Relaxed structures from a DFT study of these cases:
- a Ga dangling bond (backed by three N) with added OH near the interface of SiO2 on GaN(1-100)
- a Ga dangling bond (backed by three N) near the interface of SiO2 on GaN(1-100)

They can include metastable forms and reference structures, such as a clean host or a free molecule. Learned potentials proposed many of the starting structures, and made any amorphous part.

A periodic cell (Ga80H4N80O71Si35, charge +1, net moment 1 μB), relaxed in r2SCAN:
270
Lattice="12.7344 0 0 0 10.3688 0 -0.7418 0.9081 25.2844" pbc="T T T"
N 10.899 4.706 0.413
Ga 10.912 2.734 0.593
N 4.579 4.838 0.633
Ga 10.94 7.938 0.645
Ga 1.399 8.044 0.606
N 10.859 9.892 0.646
N 1.469 10.034 0.601
Ga 1.411 2.796 0.686
N 7.718 4.616 0.703
N 1.403 4.749 0.67
Ga 7.744 8.017 0.695
Ga 4.599 2.881 0.803
Ga 4.555 8.058 0.8
N 4.628 10.012 0.83
Ga 7.738 2.702 0.945
N 7.704 9.984 0.908
Ga 12.527 0.24 1.494
Ga 9.345 5.366 1.544
Ga 12.488 5.426 1.467
N 12.518 2.19 1.575
Ga 2.974 5.481 1.596
N 9.35 7.314 1.627
N 12.554 7.378 1.589
Ga 9.354 0.213 1.722
Ga 2.991 0.282 1.693
N 2.988 2.233 1.688
N 9.412 2.158 1.727
Ga 6.174 5.427 1.655
N 2.925 7.422 1.677
N 6.163 7.37 1.687
Ga 6.154 0.267 1.838
N 6.118 2.206 1.836
Ga 12.518 2.826 3.413
N 2.978 4.812 3.44
N 9.355 4.778 3.422
N 12.514 4.788 3.351
Ga 12.538 8.01 3.422
N 12.535 9.974 3.379
Ga 9.379 2.825 3.518
Ga 2.973 2.856 3.503
N 6.158 4.803 3.5
Ga 2.947 8.027 3.502
Ga 6.164 8.002 3.522
Ga 9.358 7.973 3.462
N 9.36 9.931 3.529
N 2.972 9.984 3.506
Ga 6.155 2.854 3.607
N 6.155 9.951 3.616
Ga 1.359 5.432 4.34
Ga 10.955 5.423 4.342
Ga 7.779 0.231 4.45
Ga 10.971 0.226 4.379
Ga 1.359 0.252 4.371
N 1.363 2.208 4.386
N 10.969 2.183 4.414
Ga 4.553 5.446 4.402
Ga 7.775 5.426 4.388
N 1.362 7.383 4.42
N 4.545 7.391 4.432
N 7.77 7.37 4.423
N 10.965 7.372 4.393
Ga 4.546 0.25 4.458
N 4.543 2.204 4.465
N 7.782 2.19 4.45
Ga 1.369 2.84 6.218
Ga 10.947 2.835 6.232
N 1.373 4.796 6.202
N 4.564 4.8 6.249
N 7.767 4.792 6.238
N 10.949 4.791 6.203
Ga 10.963 8.014 6.23
N 1.375 9.977 6.223
N 10.959 9.967 6.231
Ga 4.558 2.847 6.274
Ga 7.774 2.838 6.266
Ga 1.377 8.022 6.25
Ga 4.553 8.022 6.267
Ga 7.766 8.015 6.253
N 4.552 9.973 6.284
N 7.769 9.966 6.28
Ga -0.208 5.432 7.147
Ga 2.959 5.437 7.143
Ga 9.367 5.43 7.143
N -0.209 2.197 7.16
N 2.956 2.2 7.158
N 6.17 2.203 7.169
N 9.363 2.199 7.185
Ga 6.17 5.434 7.151
N -0.192 7.384 7.212
N 2.959 7.39 7.214
N 6.156 7.383 7.174
N 9.373 7.381 7.16
Ga -0.2 10.611 7.158
Ga 2.954 10.615 7.163
Ga 6.163 10.614 7.154
Ga 9.371 10.612 7.157
Ga -0.224 2.844 8.975
Ga 2.965 2.839 8.972
Ga 9.347 2.845 9.013
Ga 6.177 2.853 8.987
N -0.208 4.802 9.005
N 2.964 4.798 8.992
N 6.175 4.806 9.006
N 9.368 4.795 8.989
Ga 6.157 8.022 9.003
Ga 9.378 8.03 8.983
N -0.198 9.97 9.006
N 2.965 9.979 9.011
N 6.164 9.972 8.985
N 9.361 9.984 9.001
Ga -0.179 8.021 9.055
Ga 2.965 8.03 9.059
N 1.366 2.183 9.867
N 4.58 2.195 9.876
N 10.935 2.211 9.94
Ga 4.565 5.446 9.887
Ga 7.789 5.426 9.916
Ga 10.934 5.427 9.948
Ga 1.381 5.465 9.911
N 7.775 7.379 9.872
Ga 1.376 10.59 9.931
Ga 4.582 10.603 9.884
Ga 7.749 10.64 9.881
Ga 10.95 10.622 9.915
N 7.745 2.225 9.96
N 4.559 7.392 9.99
N 10.957 7.38 9.959
N 1.407 7.407 10.091
Ga 1.352 2.895 11.633
Ga 4.568 2.87 11.664
N 4.576 4.82 11.728
N 1.365 4.851 11.745
Ga 7.79 8.066 11.651
N 4.582 9.946 11.724
N 7.724 10.012 11.694
N 10.959 9.971 11.741
Ga 7.722 2.862 11.808
Ga 10.93 2.866 11.765
N 7.817 4.8 11.769
N 10.91 4.812 11.806
Ga 4.598 8.009 11.843
Ga 10.954 8.021 11.774
N 1.396 9.921 11.803
Ga 1.402 7.988 12.012
N 2.942 2.222 12.448
Ga 3.004 10.651 12.498
N -0.178 2.169 12.614
N 9.334 2.173 12.649
Ga 6.206 5.432 12.618
N 6.266 7.371 12.627
Ga 9.335 10.61 12.606
Ga 2.989 5.374 12.683
N 9.327 7.442 12.668
Ga -0.21 10.567 12.723
Ga 6.156 10.585 12.711
N 6.079 2.192 12.765
Ga -0.232 5.393 12.754
Ga 9.35 5.456 12.825
N -0.245 7.341 12.911
N 3.11 7.343 13.128
H 9.381 2.455 13.631
O 2.697 4.238 14.132
Si 2.864 2.468 14.192
Si -0.026 2.785 14.249
O 6.24 4.523 14.184
O 6.075 9.561 14.222
O 9.165 9.803 14.203
O 3.271 0.702 14.305
Si 5.83 2.997 14.336
O -0.147 4.38 14.264
Si 6.385 7.992 14.28
Si 9.23 8.208 14.274
O -0.178 9.628 14.295
Si 12.166 8.088 14.524
O 9.509 5.026 14.594
O 1.39 2.242 14.822
O 4.276 2.918 14.874
Si 3.632 7.443 14.889
O 7.841 7.628 14.91
O 11.533 1.99 15.022
O 5.22 7.115 14.984
O 10.621 7.788 14.958
H 3.258 10.421 15.037
O 6.54 2.154 15.484
O 0.192 7.355 15.736
O 3.591 8.903 15.681
O 2.889 6.356 15.817
Si 9.357 4.708 16.17
O 7.904 4.081 16.461
Si 11.326 2.289 16.601
O 10.405 3.584 16.677
Si 7.232 2.689 16.852
O 8.181 1.44 17.144
O 0.03 2.625 17.241
O 9.533 5.895 17.246
Si 3.874 9.112 17.322
O 10.715 1.014 17.374
Si 0.098 7.533 17.363
Si 2.789 6.332 17.46
O 0.392 9.112 17.572
O 2.774 10.256 17.655
O 1.249 6.523 17.901
O 3.634 7.636 17.932
O 5.273 9.585 17.995
O 6.301 3 18.115
O 3.422 5.024 18.147
Si 9.316 1.058 18.194
O 11.479 7.223 18.157
Si 1.413 9.937 18.498
Si 10.098 6.517 18.625
Si 0.416 2.449 18.802
O 9.003 10.01 18.817
O 0.782 0.907 19.089
O 1.648 3.392 19.095
O 8.947 7.505 19.163
O 9.382 2.231 19.31
O 4.157 2.775 19.435
Si 3.094 3.977 19.357
Si 5.747 2.543 19.557
Si 5.628 9.824 19.599
O 11.924 2.913 19.721
O 1.841 8.934 19.661
O 6.069 0.991 19.803
O 10.424 5.57 19.921
Si 8.543 8.886 19.866
O 6.923 8.946 20.055
Si 10.572 2.377 20.409
O 4.293 9.567 20.5
O 6.403 3.363 20.793
O 3.081 4.673 20.804
Si 2.915 8.756 20.841
O 10.872 0.891 20.932
O 3.342 7.224 20.92
O 8.156 5.31 21.154
O 5.463 5.764 21.213
O 9.405 9.089 21.237
Si 9.758 5.062 21.322
O 10.084 3.478 21.477
Si 3.87 5.858 21.532
Si 6.691 4.758 21.56
O 12.054 8.984 21.774
Si 10.705 9.904 21.796
O 2.055 9.15 22.135
O 10.344 5.755 22.7
Si 0.577 9.291 22.791
O 3.478 5.778 23.112
O 0.319 10.88 23.111
O 6.704 4.674 23.182
O 10.538 10.433 23.307
O 2.637 0.888 23.845
O 8.219 11.044 23.826
O 8.273 6.61 23.943
O 5.435 11.073 23.89
Si 9.88 6.466 24.095
O 5.629 6.819 24.124
O 0.551 8.43 24.155
Si 9.752 1.041 24.286
Si 1.103 1.29 24.259
Si 6.903 5.859 24.256
O 10.098 2.606 24.364
O 0.797 2.855 24.367
Si 4.038 6.619 24.366
O 10.447 7.927 24.362
Si 6.868 1.17 24.548
Si 4.037 1.303 24.502
O 4.082 2.899 24.545
O 3.473 8.1 24.517
H 7.046 8.726 24.472
O 6.961 2.743 24.669
H 0.695 5.995 24.988

A periodic cell (Ga80H4N80O71Si35, charge +1, net moment 1 μB), relaxed in r2SCAN:
270
Lattice="12.7344 0 0 0 10.3688 0 -0.7418 0.9081 25.2844" pbc="T T T"
N 10.896 4.71 0.413
Ga 10.909 2.737 0.586
N 4.579 4.845 0.636
Ga 10.935 7.942 0.638
Ga 1.395 8.047 0.615
N 10.856 9.896 0.638
N 1.47 10.036 0.598
Ga 1.408 2.8 0.675
N 7.716 4.615 0.697
N 1.4 4.753 0.665
Ga 7.741 8.022 0.674
Ga 4.598 2.889 0.797
Ga 4.554 8.068 0.8
N 4.628 10.021 0.821
Ga 7.736 2.703 0.934
N 7.703 9.99 0.891
Ga 12.524 0.243 1.482
Ga 9.34 5.368 1.536
Ga 12.484 5.428 1.46
N 12.515 2.193 1.566
Ga 6.177 5.431 1.65
Ga 2.971 5.484 1.59
N 9.342 7.315 1.612
N 12.546 7.379 1.584
Ga 9.349 0.216 1.709
Ga 2.992 0.288 1.683
N 2.986 2.238 1.677
N 9.409 2.16 1.719
N 2.926 7.425 1.673
N 6.167 7.375 1.676
Ga 6.155 0.271 1.825
N 6.118 2.209 1.828
N 12.504 4.788 3.344
Ga 12.51 2.827 3.402
N 2.972 4.813 3.434
N 9.344 4.777 3.413
Ga 9.342 7.975 3.443
Ga 12.527 8.011 3.41
N 12.526 9.975 3.366
Ga 9.37 2.826 3.51
Ga 2.968 2.858 3.493
N 6.156 4.804 3.493
Ga 2.945 8.03 3.493
Ga 6.166 8.004 3.507
N 9.346 9.931 3.514
N 2.969 9.986 3.495
Ga 6.152 2.856 3.599
N 6.151 9.952 3.603
Ga 1.35 5.431 4.326
Ga 10.941 5.42 4.331
Ga 7.769 0.232 4.443
Ga 10.957 0.229 4.357
Ga 1.352 0.253 4.352
Ga 4.543 0.253 4.443
N 1.357 2.208 4.372
N 7.776 2.19 4.448
N 10.961 2.184 4.403
Ga 4.55 5.444 4.391
Ga 7.769 5.425 4.386
N 1.354 7.382 4.398
N 4.547 7.389 4.411
N 7.763 7.37 4.42
N 10.947 7.369 4.366
N 4.539 2.206 4.454
Ga 1.359 2.84 6.203
Ga 10.932 2.833 6.222
N 1.361 4.795 6.187
N 4.562 4.797 6.236
N 7.759 4.789 6.236
N 10.926 4.787 6.191
Ga 1.365 8.019 6.222
Ga 4.564 8.023 6.237
Ga 10.926 8.014 6.192
N 1.363 9.974 6.203
N 10.934 9.966 6.204
Ga 4.554 2.845 6.264
Ga 7.764 2.835 6.265
Ga 7.755 8.013 6.252
N 4.548 9.971 6.266
N 7.752 9.964 6.273
N 2.947 2.198 7.139
N 12.514 2.195 7.143
Ga 2.953 5.427 7.122
Ga 12.507 5.42 7.126
N 12.506 7.374 7.141
Ga 2.946 10.617 7.133
Ga 9.354 10.61 7.145
Ga 12.513 10.616 7.115
N 6.159 2.199 7.17
N 9.354 2.196 7.185
Ga 6.163 5.429 7.15
Ga 9.353 5.424 7.151
N 2.964 7.383 7.156
N 6.146 7.381 7.176
N 9.361 7.377 7.161
Ga 6.148 10.611 7.155
Ga -0.237 2.823 8.966
Ga 2.957 2.822 8.957
Ga 6.164 2.847 8.991
Ga 9.336 2.843 9.016
N -0.238 4.775 8.978
N 2.962 4.778 8.962
N 6.166 4.8 9.003
N 9.352 4.792 9.005
Ga 6.147 8.015 9.012
Ga 9.359 8.02 8.988
Ga 12.469 8.042 8.959
Ga 3.013 8.052 8.985
N -0.246 9.977 8.95
N 2.96 9.983 8.977
N 6.139 9.965 8.988
N 9.337 9.974 8.984
N 1.372 7.328 9.669
N 1.361 2.162 9.862
N 4.561 2.187 9.878
N 10.925 2.21 9.949
Ga 1.363 5.413 9.869
Ga 4.551 5.44 9.879
Ga 7.768 5.408 9.944
N 7.764 7.36 9.874
Ga 1.344 10.545 9.881
Ga 4.555 10.6 9.894
Ga 7.731 10.63 9.873
Ga 10.921 10.623 9.89
N 7.736 2.217 9.959
Ga 10.931 5.418 9.954
N 4.536 7.396 9.998
N 10.954 7.374 9.963
Ga 1.357 2.9 11.62
Ga 4.568 2.867 11.666
N 4.555 4.815 11.695
N 1.371 4.874 11.709
Ga 7.79 8.032 11.657
N 1.335 9.9 11.703
N 4.513 9.961 11.745
N 7.712 9.979 11.676
N 10.924 9.961 11.707
Ga 7.715 2.841 11.818
Ga 10.932 2.877 11.778
N 7.794 4.784 11.815
N 10.927 4.825 11.823
Ga 10.999 8.017 11.787
Ga 4.569 8.017 11.869
N 2.939 2.247 12.529
Ga 2.925 10.703 12.521
N -0.166 2.166 12.614
N 9.34 2.159 12.649
N 6.255 7.333 12.616
Ga -0.261 10.584 12.646
Ga 9.31 10.596 12.589
N 6.086 2.135 12.727
Ga 2.984 5.434 12.678
Ga 6.152 5.376 12.672
N 9.354 7.436 12.675
Ga 6.138 10.545 12.677
Ga -0.19 5.398 12.778
Ga 9.352 5.448 12.837
Ga 1.501 8.356 12.912
N -0.226 7.341 13.04
N 3.17 7.339 13.243
H 9.364 2.429 13.635
O 2.385 9.765 14.048
Si 2.887 2.871 14.185
O 5.965 4.39 14.192
O 2.856 4.451 14.176
O 6.08 9.521 14.188
O -0.294 9.615 14.247
O 9.173 9.796 14.192
Si 0.037 2.754 14.257
Si 5.755 2.817 14.341
O -0.143 4.339 14.265
Si 6.388 7.954 14.267
Si 9.209 8.203 14.276
O 9.481 5.024 14.608
Si 12.061 8.084 14.616
O 1.513 2.244 14.779
O 4.259 2.316 14.811
H 1.988 10.206 14.809
O 7.839 7.607 14.904
O 5.301 6.997 14.986
Si 3.748 7.453 15.017
O 11.657 1.915 15.064
O 10.543 7.768 15.058
O 6.66 2.126 15.445
O 0.161 7.444 15.826
O 3.903 8.875 15.815
O 2.9 6.457 15.952
Si 9.37 4.695 16.185
O 7.911 4.101 16.521
Si 11.384 2.28 16.62
O 10.408 3.533 16.617
Si 7.289 2.66 16.835
O 8.291 1.445 17.107
O 0.068 2.695 17.262
O 9.624 5.866 17.266
O 10.804 1.013 17.433
Si 3.973 9.157 17.413
Si 0.108 7.621 17.459
Si 2.81 6.431 17.59
O 0.42 9.199 17.639
O 2.827 10.283 17.674
O 1.257 6.616 18.001
O 6.325 2.87 18.094
O 3.658 7.715 18.094
O 5.337 9.643 18.136
Si 9.373 1.05 18.203
O 3.447 5.104 18.238
O 11.474 7.314 18.228
Si 1.478 10.015 18.54
Si 10.117 6.534 18.65
Si 0.444 2.525 18.828
O 9.023 10.004 18.816
O 0.866 1.002 19.111
O 1.637 3.51 19.146
O 8.929 7.496 19.161
O 9.399 2.219 19.325
O 4.149 2.759 19.362
Si 3.123 3.996 19.389
Si 5.739 2.538 19.555
O 11.927 2.947 19.732
O 1.868 9.037 19.732
Si 5.665 9.842 19.737
O 10.447 5.589 19.944
Si 8.575 8.887 19.881
O 6.052 1.021 19.975
O 6.975 8.976 20.157
Si 10.589 2.384 20.421
O 4.345 9.509 20.634
O 6.361 3.462 20.732
O 10.917 0.899 20.939
O 3.196 4.599 20.874
O 3.253 7.174 20.896
Si 2.93 8.739 20.893
O 8.171 5.336 21.162
O 5.488 5.874 21.238
O 9.467 9.077 21.23
Si 9.769 5.069 21.333
O 10.082 3.482 21.484
Si 6.688 4.818 21.543
Si 3.888 5.871 21.548
O 12.085 8.973 21.781
Si 10.747 9.907 21.797
O 2.083 9.101 22.204
O 10.357 5.752 22.713
Si 0.593 9.267 22.814
O 3.487 5.797 23.124
O 0.332 10.859 23.116
O 6.689 4.688 23.166
O 10.552 10.437 23.305
O 2.641 0.902 23.837
O 8.224 11.049 23.812
O 8.273 6.607 23.94
O 5.438 11.084 23.877
Si 9.88 6.469 24.096
O 5.634 6.835 24.141
O 0.535 8.409 24.177
Si 9.756 1.044 24.276
Si 1.105 1.291 24.255
Si 6.9 5.861 24.25
O 10.101 2.609 24.358
O 0.788 2.853 24.358
Si 4.043 6.634 24.376
O 10.44 7.932 24.357
Si 6.872 1.179 24.531
Si 4.042 1.313 24.492
O 4.09 2.909 24.54
O 3.475 8.113 24.521
H 7.053 8.739 24.451
O 6.971 2.751 24.654
H 0.69 6.005 24.985

A periodic cell (Ga80H4N80O71Si35), relaxed in r2SCAN:
270
Lattice="12.7344 0 0 0 10.3688 0 -0.7418 0.9081 25.2844" pbc="T T T"
N 10.889 4.666 0.426
Ga 10.905 2.699 0.595
N 4.562 4.843 0.56
Ga 1.385 8.042 0.627
N 1.458 10.032 0.602
Ga 1.396 2.788 0.685
N 7.713 4.602 0.679
N 1.382 4.74 0.656
Ga 10.932 7.923 0.661
Ga 7.74 8.012 0.684
N 10.837 9.88 0.709
Ga 4.587 2.883 0.775
Ga 4.547 8.06 0.795
N 4.619 10.013 0.819
Ga 7.731 2.692 0.931
N 7.699 9.985 0.899
Ga 12.517 0.227 1.516
Ga 9.332 5.347 1.538
Ga 12.472 5.411 1.468
N 12.511 2.174 1.578
Ga 6.158 5.42 1.617
Ga 2.963 5.473 1.562
N 9.336 7.295 1.623
N 12.546 7.364 1.599
Ga 9.332 0.204 1.749
Ga 2.984 0.28 1.689
N 9.398 2.144 1.724
N 2.981 2.231 1.672
N 2.921 7.413 1.664
N 6.157 7.364 1.668
Ga 6.143 0.263 1.829
N 6.105 2.203 1.812
N 12.485 4.771 3.342
Ga 12.494 2.811 3.415
N 2.952 4.801 3.408
N 9.329 4.76 3.406
Ga 12.511 7.995 3.429
N 12.511 9.958 3.386
Ga 2.951 2.846 3.493
Ga 9.357 2.81 3.518
N 6.13 4.792 3.463
Ga 2.924 8.012 3.495
Ga 6.142 7.988 3.51
Ga 9.332 7.957 3.461
N 9.329 9.913 3.542
N 2.946 9.971 3.493
Ga 6.132 2.843 3.591
N 6.129 9.938 3.601
Ga 1.332 5.415 4.322
Ga 10.923 5.406 4.335
Ga 1.334 0.237 4.372
Ga 10.943 0.209 4.388
N 1.342 2.193 4.375
N 4.52 2.189 4.445
N 7.756 2.173 4.437
N 10.945 2.165 4.411
Ga 4.526 5.431 4.377
Ga 7.747 5.409 4.366
N 1.336 7.365 4.405
N 4.522 7.375 4.409
N 7.743 7.352 4.408
N 10.936 7.354 4.386
Ga 4.519 0.234 4.451
Ga 7.746 0.214 4.456
Ga 1.331 2.818 6.214
Ga 10.913 2.813 6.237
N 1.323 4.773 6.175
N 4.525 4.778 6.215
N 7.739 4.766 6.201
N 10.9 4.766 6.181
Ga 1.328 8.001 6.24
Ga 7.73 7.994 6.248
Ga 10.918 7.994 6.229
N 10.919 9.948 6.228
N 1.328 9.957 6.211
Ga 4.524 2.824 6.262
Ga 7.742 2.814 6.262
Ga 4.512 8 6.254
N 7.728 9.945 6.275
N 4.507 9.951 6.267
N 2.918 2.177 7.141
N 6.134 2.173 7.146
Ga 2.912 5.413 7.109
Ga 6.144 5.413 7.107
Ga 9.324 5.406 7.139
Ga 12.471 5.41 7.123
N 6.116 7.36 7.141
N 9.331 2.176 7.185
N 12.491 2.172 7.164
N 2.907 7.362 7.172
N 9.334 7.357 7.15
N 12.492 7.362 7.202
Ga 2.906 10.589 7.155
Ga 6.115 10.585 7.155
Ga 9.33 10.589 7.16
Ga 12.492 10.585 7.166
N 2.898 4.771 8.95
N 6.16 4.764 8.932
Ga 2.922 2.811 8.964
Ga 6.139 2.814 8.972
Ga 9.312 2.818 9.027
Ga 12.467 2.808 8.991
N 9.315 4.764 8.977
N 12.435 4.766 8.963
Ga 2.889 7.994 9.029
Ga 6.102 7.988 8.991
Ga 9.319 8.002 8.989
N -0.26 9.947 9.005
N 2.888 9.94 8.98
N 6.098 9.94 8.974
N 9.313 9.959 8.99
Ga -0.255 7.998 9.06
N 4.53 2.139 9.84
Ga 1.276 5.433 9.834
Ga 4.56 5.43 9.772
N 7.726 7.349 9.839
N 1.336 2.138 9.875
N 7.706 2.185 9.942
Ga 7.734 5.404 9.915
N 4.479 7.369 9.907
Ga 4.494 10.551 9.88
Ga 7.69 10.596 9.871
Ga 10.891 10.594 9.931
N 10.902 2.189 9.978
Ga 10.862 5.401 9.956
N 10.889 7.354 9.98
Ga 1.326 10.54 9.951
N 1.321 7.374 10.066
N 4.589 4.712 11.546
Ga 1.319 2.803 11.649
Ga 4.58 2.786 11.632
N 1.223 4.749 11.655
Ga 7.631 7.999 11.673
N 4.443 9.957 11.71
N 7.664 9.961 11.665
N 10.885 9.955 11.748
Ga 7.694 2.821 11.797
Ga 10.906 2.843 11.823
N 7.758 4.749 11.756
N 10.832 4.792 11.819
Ga 4.531 7.993 11.819
Ga 10.839 8.005 11.815
N 1.33 9.935 11.809
Ga 1.317 7.989 12.014
Ga 2.929 5.331 12.168
N 6.118 7.303 12.49
N 2.953 2.32 12.601
Ga 6.13 5.445 12.588
Ga 6.083 10.494 12.64
Ga 9.25 10.558 12.614
N 6.081 2.112 12.733
N 9.303 2.13 12.669
N -0.173 2.156 12.709
Ga -0.31 5.409 12.736
N 9.191 7.417 12.691
Ga 2.927 10.625 12.724
Ga 9.245 5.446 12.831
Ga -0.274 10.541 12.754
N 2.947 7.144 12.857
N -0.346 7.343 12.955
H 9.289 2.409 13.653
O 3.183 4.791 14.02
O 6.08 4.444 14.123
Si 3.006 3.101 14.169
O 5.821 9.592 14.166
O 8.99 9.772 14.21
Si 0.069 2.873 14.305
Si 5.858 2.882 14.317
O -0.3 4.426 14.268
Si 9.009 8.169 14.305
O 12.262 9.645 14.317
O 2.647 9.963 14.359
Si 3.426 6.484 14.458
O 9.254 5.108 14.635
Si 11.979 8.098 14.579
O 4.909 6.973 14.777
O 4.333 2.575 14.879
O 1.612 2.757 14.86
Si 6.04 8.209 14.941
O 7.604 7.673 14.982
O 10.428 7.747 14.978
H 3.187 10.255 15.101
O 11.914 1.918 15.227
O 6.777 2.213 15.44
O 2.569 6.458 15.798
O 0.035 7.496 15.847
Si 9.277 4.731 16.198
O 10.21 3.424 16.378
O 5.65 8.665 16.459
Si 11.328 2.334 16.666
O 7.841 4.198 16.737
Si 7.245 2.715 16.912
O 3.253 9.841 17.19
O 8.191 1.498 17.347
O 9.749 5.835 17.294
O 10.749 0.994 17.368
Si 2.735 6.314 17.42
O -0.236 3.027 17.533
Si 0.144 7.685 17.459
Si 4.501 8.822 17.546
O 0.704 9.172 17.742
O 3.261 4.864 17.916
O 3.834 7.386 17.884
O 1.253 6.615 17.994
O 6.124 2.853 18.052
O 11.486 7.488 18.248
Si 1.971 10.053 18.198
Si 9.409 1.09 18.285
O 1.481 1.21 18.26
Si 10.163 6.628 18.642
Si 0.595 2.448 18.79
O 5.237 9.388 18.834
O 9.089 10.097 19.041
O 8.917 7.559 19.131
O 9.686 2.316 19.316
Si 3.086 4.025 19.311
O 1.561 3.568 19.38
O 4.062 2.745 19.458
Si 5.671 2.577 19.572
O 2.468 9.611 19.658
O -0.444 2.124 19.97
O 10.544 5.719 19.951
Si 8.648 8.89 20.015
O 6.119 1.125 20.094
Si 5.772 9.926 20.233
Si 10.781 2.254 20.514
O 7.128 9.096 20.543
O 3.356 4.923 20.601
O 6.324 3.589 20.652
O 3.514 7.465 20.77
Si 3.138 9.011 20.986
O 8.32 5.204 21.172
O 5.682 6.046 21.193
O 10.545 0.863 21.253
Si 9.939 5.076 21.317
O 4.557 9.756 21.307
O 10.492 3.556 21.413
Si 4.063 6.106 21.396
O 9.563 8.844 21.353
Si 6.773 4.873 21.508
O -0.634 8.979 21.799
Si 10.71 9.802 21.964
O 2.029 9.095 22.123
O 10.438 5.741 22.739
Si 0.6 9.283 22.821
O 3.575 5.938 22.951
O 6.689 4.702 23.126
O 0.324 10.878 23.112
O 10.586 10.256 23.511
O 2.636 0.877 23.838
O 8.245 11.033 23.826
O 8.303 6.571 23.918
O 5.451 11.081 23.892
Si 9.905 6.424 24.115
O 5.666 6.853 24.141
Si 6.914 5.854 24.235
O 0.572 8.424 24.18
Si 9.773 0.989 24.337
Si 1.103 1.288 24.264
Si 4.063 6.664 24.305
O 10.141 2.552 24.364
O 0.803 2.853 24.363
O 10.479 7.87 24.411
Si 6.888 1.173 24.54
Si 4.041 1.297 24.49
O 4.079 2.894 24.521
O 3.496 8.139 24.491
H 7.09 8.736 24.46
O 6.994 2.749 24.641
H 0.66 5.984 24.973
